Calculated properties

FeCoSeTe (Pmm2) by rev-vdW-DF2 => N(E) within ~0.2 eV of EF 0.546 states/eV per atom, ⟨vF⟩ 3.234 10⁵ m/s